DFT results

- CrFeBr6, sheet, -0.8% biaxial strain in its plane: DFT (PBEsol) (remark: not the ground state) valence band maximum below the vacuum level 6.27 eV
- BiSbSeTe2, sheet: HSE03 (remark: doubtful) valence band maximum below the vacuum level 5.45 eV
- BiInSeTe2, sheet: PBE0@PBE valence band maximum below the vacuum level 5.97 eV
- Hf3ZrSe8, sheet, +2.25% biaxial strain in its plane: r2SCAN meta-GGA valence band maximum below the vacuum level 6.17 eV
- bismuth chloride, sheet, +1.6% uniaxial strain in its plane, at right angles to a shortest lattice vector, other dimensions held: DFT (PBE) valence band maximum below the vacuum level 7.79 eV
- As2STe2, sheet: HSE03 (remark: doubtful) valence band maximum below the vacuum level 6.16 eV
- P2Te2Se, sheet: DFT-LDA valence band maximum below the vacuum level 4.62 eV
- MoSSe, sheet, +2% uniaxial strain in its plane, at right angles to a shortest lattice vector: HSE06 hybrid DFT (remark: doubtful) valence band maximum below the vacuum level 6.42 eV
- germanium selenide, sheet, -1% biaxial strain in its plane: DFT (PBEsol) valence band maximum below the vacuum level 4.10 eV
- SnSb2Te4, sheet: r2SCAN meta-GGA valence band maximum below the vacuum level 4.84 eV
- WTeSe, sheet: HSE03 valence band maximum below the vacuum level 5.04 eV
- Hf2ZrS6, sheet, -1% biaxial strain in its plane: DFT (PBEsol) valence band maximum below the vacuum level 6.23 eV
- Bi3SbSe6, sheet: PW91 (remark: doubtful) valence band maximum below the vacuum level 5.72 eV
- Sb4S3SeTe2, sheet: PW91 (remark: doubtful) valence band maximum below the vacuum level 5.21 eV
- AlGaP2S6, sheet: r2SCAN meta-GGA valence band maximum below the vacuum level 5.26 eV
- Al2SeS, sheet, +2% biaxial strain in its plane: DFT-LDA valence band maximum below the vacuum level 6.11 eV
- molybdenum trioxide, sheet, +1.6% biaxial strain in its plane: DFT (PBE) valence band maximum below the vacuum level 8.60 eV
- MnBi2Te4, sheet, +1.6% biaxial strain in its plane: DFT (PBEsol) valence band maximum below the vacuum level 4.79 eV
- SnZnS2, sheet: r2SCAN meta-GGA (remark: doubtful) valence band maximum below the vacuum level 6.66 eV
- Sn2SSe, sheet, on the lattice of Pb2SSe: revTPSS (remark: doubtful: the k-points may have missed a band edge, or a crossing of bands) valence band maximum below the vacuum level 4.72 eV
- TaIrTe4, sheet, +0.5% biaxial strain in its plane: DFT (PBEsol) valence band maximum below the vacuum level 4.44 eV
- Sn2PtS2Se4, sheet: optB86b-vdW valence band maximum below the vacuum level 5.81 eV
- HfSSe, sheet: HSE06 hybrid DFT valence band maximum below the vacuum level 6.24 eV
- Bi2Br3I3, sheet, +4.8% uniaxial strain in its plane, at right angles to a shortest lattice vector, other dimensions held: HSE06@PBE (remark: doubtful) valence band maximum below the vacuum level 7.37 eV
- WMoTe4, sheet, -1.6% biaxial strain in its plane: DFT-LDA valence band maximum below the vacuum level 4.99 eV
- TlI, sheet, +4.5% biaxial strain in its plane: DFT (PBE) valence band maximum below the vacuum level 5.63 eV
- MoSTe, sheet, -1% uniaxial strain along a shortest lattice vector: HSE06@PBE (remark: doubtful) valence band maximum below the vacuum level 6.05 eV
- HfSn2S5Se, sheet, +2.4% biaxial strain in its plane: DFT (PBEsol) valence band maximum below the vacuum level 6.28 eV
- boron nitride, sheet, +0.75% biaxial strain in its plane: DFT (PBEsol) valence band maximum below the vacuum level 5.92 eV
- WMoO6, sheet, +2.4% uniaxial strain along a shortest lattice vector: DFT (PBE) (remark: doubtful) valence band maximum below the vacuum level 8.05 eV
- Sn3S5Se, sheet: SCAN (remark: doubtful) valence band maximum below the vacuum level 6.64 eV
- indium(I) iodide, sheet: DFT-LDA valence band maximum below the vacuum level 4.83 eV